Computed values

optB88-vdW//r²SCAN+rVV10 run on amorphous SiO2 surface with an OH density of 4.1 nm⁻², reaction O-H* + MoOCl4 → O-MoOCl3* + HCl at a full inhibitor layer of trimethoxy(propyl)silane (bound by Si(nPr)(OMe)3 + H* → SiC5H13O2* + CH4O; 2.8 per nm²), supercell area of 1.45 nm² (remark: not checked against measurements; one patch of a glass that a learned potential made; the slab has a lower form) finished: energy of the transition state with respect to the separated reactants = 2.33 eV, energy barrier with respect to the adsorbed state = 3.00 eV, change in transition-state energy on inhibition, inhibited minus uninhibited, most favourable site on each surface = 2.75 eV, reaction energy from the separated reactants to the adsorbed products = 1.94 eV, reaction energy including product desorption, relative to the separated reactants = 1.20 eV
r²SCAN+rVV10 run on clean Cu(111), reaction Hf(NMe2)4 → C8H23HfN4* + H* (by C-H scission; Hf(NMe2)4 = tetrakis(dimethylamido)hafnium) at a full inhibitor layer of 1,3-dimethylimidazol-2-ylidene (bound by IMe → C5H7N2* + ½ H2; 3.4 per nm²), less one molecule per cell,, supercell area of 1.48 nm² (remark: not checked against measurements; from a constrained structure, not a true saddle; its electronic state is in doubt; the inhibitors move aside, over an unknown barrier) finished: energy of the transition state with respect to the separated reactants = 0.42 eV, energy barrier with respect to the adsorbed state = 1.50 eV
rev-vdW-DF2//r²SCAN+rVV10 run on amorphous Al2O3 surface with an OH density of 7.2 nm⁻², reaction O-H* + MoCp2H2 → O-MoH2(C5H5)* + CpH (MoCp2H2 = bis(cyclopentadienyl)dihydridomolybdenum) at a full inhibitor layer of aniline (bound by aniline + OH* → C6H6N* + H2O; 4.5 per nm²), supercell area of 1.11 nm² (remark: not checked against measurements; from a constrained structure, not a true saddle; one patch of a glass that a learned potential made; the slab has a lower form) finished: energy of the transition state with respect to the separated reactants = 7.48 eV, energy barrier with respect to the adsorbed state = 7.91 eV, change in transition-state energy on inhibition, inhibited minus uninhibited, most favourable site on each surface = 6.83 eV
HSE06-D3(BJ)//r²SCAN+rVV10 run on amorphous HfO2 surface with an OH density of 6.7 nm⁻², reaction O-H* + HfI4 → O-HfI3* + HI at a full inhibitor layer of bis(dimethylamino)dimethylsilane (bound by SiMe2(NMe2)2 + H* → SiC4H12N* + C2H7N; 1.7 per nm²), supercell area of 1.19 nm² (remark: not checked against measurements; an unconfirmed saddle; one patch of a glass that a learned potential made; other bonds change too) finished: energy of the transition state with respect to the separated reactants = -1.62 eV, change in transition-state energy on inhibition, inhibited minus uninhibited, most favourable site on each surface = 0.99 eV
r²SCAN+rVV10 run on clean Mo(110), reaction Mo(NtBu)2(NMe2)2 → Mo(NtBu)2(NMe2)* + NMe2* (Mo(NtBu)2(NMe2)2 = bis(tert-butylimido)bis(dimethylamido)molybdenum) at a full inhibitor layer of acetic acid (bound by AcOH → C2H3O* + O* + ½ H2; 3.9 per nm²), supercell area of 1.54 nm² (remark: not checked against measurements; from a constrained structure, not a true saddle) finished: energy of the transition state with respect to the separated reactants = 1.03 eV, energy barrier with respect to the adsorbed state = 2.04 eV, change in transition-state energy on inhibition, inhibited minus uninhibited, most favourable site on each surface = 5.68 eV
rev-vdW-DF2 on r²SCAN+rVV10 geometries run on fluorine-doped silicate glass (SiOF) with 7 at% F (Si36F8O68 supercell), reaction Si-F + HCl → Si-Cl + HF of one molecule with one Si-F bond, lowest among the bonds of this kind examined (remark: barely checked against measurements; the glass is a bond-switching model; probably about 0.2 eV too low, to judge by coupled cluster on molecules) finished: relative TS energy ΔE_TS (w.r.t. the gas-phase reactant and guest-free glass) = 1.34 eV
optB88-vdW//r²SCAN+rVV10 run on bare W(110), reaction HfCl4 → HfCl3* + Cl* at a full inhibitor layer of butanoic acid (bound by nPrCOOH → C4H7O* + O* + ½ H2; 4.0 per nm²), less one molecule per cell,, 1.48 nm² cell (remark: not checked against measurements; from a constrained structure, not a true saddle; the inhibitors move aside, over an unknown barrier) finished: energy of the transition state with respect to the separated reactants = -2.25 eV, change in transition-state energy on inhibition, inhibited minus uninhibited, most favourable site on each surface = 0.19 eV
r²SCAN+rVV10 run on bare TiN(100), reaction MoO2Cl2 → MoO2Cl* + Cl* at a full inhibitor layer of 1,2,4-triazole (bound by triazole → C2H2N3* + ½ H2; 5.6 per nm²), 1.78 nm² cell (remark: not checked against measurements) finished: energy of the transition state with respect to the separated reactants = 0.90 eV, energy barrier with respect to the adsorbed state = 1.88 eV, change in transition-state energy on inhibition, inhibited minus uninhibited, most favourable site on each surface = 4.85 eV, reaction energy from the separated reactants to the adsorbed products = -0.44 eV
HSE06-D3(BJ)//r²SCAN+rVV10 run on hydroxylated m-ZrO2(-111) with 4.5 bridging OH/nm², reaction EtOH → OEt* + H* (by O-H scission; EtOH = ethanol), supercell area of 1.33 nm² (remark: r2SCAN+rVV10 missed its lab check on barriers; a lower path may exist) finished: energy of the transition state with respect to the separated reactants = -0.97 eV
PBE0-D3(BJ) on r²SCAN+rVV10 geometries run on Si32P4O74 model of phosphosilicate glass with one phosphorus atom per eight silicon atoms, reaction Si-O + HBr → Si-Br + H-O of one molecule with one Si-O bond, lowest among the bonds of this kind examined (remark: barely checked against measurements; the glass is a bond-switching model; probably about 0.2 eV too low, to judge by coupled cluster on molecules) finished: relative TS energy ΔE_TS (w.r.t. the gas-phase reactant and guest-free glass) = 0.55 eV
rev-vdW-DF2//r²SCAN+rVV10 run on Cu2O(100) with 5.6×10¹⁴ cm⁻² bridging OH (copper native oxide model), reaction O-H* + MoCl5 → O-MoCl4* + HCl at a full inhibitor layer of aniline (bound by aniline + OH* → C6H6N* + H2O; 4.2 per nm²), less one molecule per cell,, supercell area of 1.43 nm² (remark: not checked against measurements; an unconfirmed saddle) finished: energy of the transition state with respect to the separated reactants = -0.22 eV, change in transition-state energy on inhibition, inhibited minus uninhibited, most favourable site on each surface = 1.27 eV
optB88-vdW//r²SCAN+rVV10 run on clean Ru(0001), reaction AlEt3 → AlEt2* + Et* (AlEt3 = triethylaluminium) at a full inhibitor layer of (dimethylamino)trimethylsilane (bound by SiMe3(NMe2) → SiC5H14N* + ½ H2; 1.9 per nm²), less one molecule per cell,, supercell area of 1.57 nm² (remark: not checked against measurements) finished: energy of the transition state with respect to the separated reactants = -2.07 eV, energy barrier with respect to the adsorbed state = 0.04 eV
optB88-vdW//r²SCAN+rVV10 run on clean Co(0001), reaction Ru(EtCp)2 → Ru(EtCp)* + EtCp* (Ru(EtCp)2 = bis(ethylcyclopentadienyl)ruthenium) at a full inhibitor layer of acetylacetone (enol) (bound by Hacac → C5H7O2* + ½ H2; 2.7 per nm²), supercell area of 1.47 nm² (remark: not checked against measurements; from a constrained structure, not a true saddle) finished: energy of the transition state with respect to the separated reactants = 4.09 eV, energy barrier with respect to the adsorbed state = 5.04 eV, change in transition-state energy on inhibition, inhibited minus uninhibited, most favourable site on each surface = 4.54 eV
optB88-vdW//r²SCAN+rVV10 run on amorphous Ta2O5 surface with an OH density of 4.7 nm⁻², reaction O-H* + Ru(EtCp)2 → O-Ru(EtCp)* + EtCpH (Ru(EtCp)2 = bis(ethylcyclopentadienyl)ruthenium) at a full inhibitor layer of trimethoxy(propyl)silane (bound by Si(nPr)(OMe)3 + H* → SiC5H13O2* + CH4O; 1.6 per nm²), less one molecule per cell,, supercell area of 1.27 nm² (remark: not checked against measurements; from a constrained structure, not a true saddle; one patch of a glass that a learned potential made; the slab has a lower form) finished: energy of the transition state with respect to the separated reactants = -0.41 eV, energy barrier with respect to the adsorbed state = 0.93 eV, change in transition-state energy on inhibition, inhibited minus uninhibited, most favourable site on each surface = -0.25 eV
rev-vdW-DF2//r²SCAN+rVV10 run on amorphous Si3N4 with 4.3 NH2 and 4.3 NH per nm², reaction [C2H3O2]* + Ru(EtCp)(NC4H4) → EtCp* + [C2H3O2]Ru(NC4H4) (Ru(EtCp)(NC4H4) = (ethylcyclopentadienyl)(pyrrolyl)ruthenium) at a full inhibitor layer of acetic acid (bound by AcOH + NH2* → C2H3O2* + NH3; 4.3 per nm²), 1.16 nm² cell (remark: not checked against measurements; from a constrained structure, not a true saddle; its edge-sharing tetrahedra may be unusually reactive; one patch of a glass that a learned potential made; the slab has a lower form) finished: energy of the transition state with respect to the separated reactants = 4.70 eV, energy barrier with respect to the adsorbed state = 5.46 eV
RPBE//r²SCAN+rVV10 run on bare C54 TiSi2(001) surface, reaction aniline → C6H6N* + H* (by C-H scission), supercell area of 1.57 nm² (remark: r2SCAN+rVV10 missed its lab check on barriers; the slab has a lower form) finished: energy of the transition state with respect to the separated reactants = 1.04 eV
HSE06-D3(BJ)//r²SCAN+rVV10 run on amorphous TiO2 surface with an OH density of 4.1 nm⁻², reaction Ru(tmm)(CO)3 → Ru(tmm)(CO)2* + CO (Ru(tmm)(CO)3 = tricarbonyl(trimethylenemethane)ruthenium) at a full inhibitor layer of 3-hexyne (bound by hexyne + H* → C6H11*; 2.7 per nm²), less one molecule per cell,, supercell area of 1.46 nm² (remark: not checked against measurements; an unconfirmed saddle; one patch of a glass that a learned potential made) finished: energy of the transition state with respect to the separated reactants = 0.97 eV, energy barrier with respect to the adsorbed state = 1.71 eV, change in transition-state energy on inhibition, inhibited minus uninhibited, most favourable site on each surface = 0.17 eV